| compound | case | method | result |
|---|---|---|---|
| gaseous SiBr3OCH3 | - | ωB97X-D3(BJ) | electric dipole magnitude 1.90 D |
| pair of neutral Fe and Cs atoms in vacuum | lowest state found, a positive value means Cs is the positive end of the dipole | scalar-relativistic r2SCAN | μ(R = 2.2 Å) 6.27 D; μ(R = 2.4 Å) 6.59 D; μ(R = 2.6 Å) 6.79 D |
| gaseous Cu(C8H13N2)2 (C8H13N2 has SMILES CN=C(C)C=C1CCC[N-]1) | from the crystal with space group Pbca, 8 formula units per primitive cell, an ordered model of a disordered crystal | rev-vdW-DF2 | magnitude of the molecular dipole 0.12 D; average Cu–N bond length 1.956 angstrom |
| gaseous Hf(N(SiH3)2)(MeCp)2(CH3) | - | ωB97X-D3(BJ) | electric dipole magnitude 2.67 D |
| gaseous Hf(NMe2)3(SH) | - | PBE0-D3(BJ) | dipole moment of the molecule, μ 2.93 D; energy of the highest occupied molecular orbital -6.24 eV; calculated E_gap (HOMO-LUMO) 5.85 eV; ZPE 663.5 kJ mol⁻¹; S°(298 K) 586 J/(mol K); harmonic frequency of the strongest IR band 2973 cm-1 |
| gaseous Mn2(CO)10 | name: dimanganese decacarbonyl | ωB97M-V without VV10//ωB97X-D3(BJ) | permanent dipole moment (PDM) 0.00 D |
| gaseous Zr(CH2SiMe3)Cl3 | name: trichloro(trimethylsilylmethyl)zirconium | ωB97M-V without VV10//ωB97X-D3(BJ) | permanent dipole moment (PDM) 2.19 D |
| gaseous Ta((CH3)3CNH)(N(CH3)2)3I | - | ωB97X-D3(BJ) | electric dipole magnitude 5.44 D |
| gaseous IrF3 | - | PBE0-D3(BJ) | static dipole moment 2.08 D; HOMO level -8.54 eV; calculated ΔE_HOMO-LUMO 3.99 eV; zero-point energy 15.6 kJ mol⁻¹; S°(298 K) 323 J/(mol K) |
| an isolated pair of neutral Mo and Pd atoms | lowest electronic state found, positive if the Pd end is positive | scalar-relativistic r2SCAN | μ(R = 0.3 Å) -0.23 D; μ(R = 0.35 Å) -3.80 D; μ(R = 0.4 Å) -0.85 D; μ(R = 0.45 Å) -1.85 D; μ(R = 0.5 Å) -1.82 D; μ(R = 0.6 Å) -3.05 D |
| gaseous [SnEt2]2 | - | PBE0-D3(BJ) | dipole moment of the molecule, μ 0.62 D; energy of the highest occupied molecular orbital -5.49 eV; calculated E_gap (HOMO-LUMO) 2.73 eV; ZPE 679.9 kJ mol⁻¹; S°(298 K) 588 J/(mol K); harmonic frequency of the strongest IR band 3026 cm-1 |
| gaseous [AlH2(NEtMe)]2 | - | PBE0-D3(BJ) | dipole moment of the molecule, μ 0.62 D; energy of the highest occupied molecular orbital -7.42 eV; calculated E_gap (HOMO-LUMO) 7.22 eV; ZPE 664.2 kJ mol⁻¹; S°(298 K) 490 J/(mol K); harmonic frequency of the strongest IR band 737 cm-1 |
| gaseous AsHMe2 | name: dimethylarsine | ωB97M-V without VV10//ωB97X-D3(BJ) | permanent dipole moment (PDM) 0.92 D |
| gaseous IrBr | name: iridium monobromide | ωB97M-V without VV10//ωB97X-D3(BJ) | permanent dipole moment (PDM) 3.26 D |
| gaseous HfEt(OMe)3 | - | PBE0-D3(BJ) | dipole moment of the molecule, μ 1.77 D; energy of the highest occupied molecular orbital -6.57 eV; calculated E_gap (HOMO-LUMO) 6.24 eV; ZPE 492.3 kJ mol⁻¹; S°(298 K) 548 J/(mol K); harmonic frequency of the strongest IR band 1224 cm-1 |
| gaseous Zr(allyl)(NMe2)3 | - | PBE0-D3(BJ) | dipole moment of the molecule, μ 0.75 D; energy of the highest occupied molecular orbital -5.61 eV; calculated E_gap (HOMO-LUMO) 4.92 eV; ZPE 821.8 kJ mol⁻¹; S°(298 K) 609 J/(mol K); harmonic frequency of the strongest IR band 2958 cm-1 |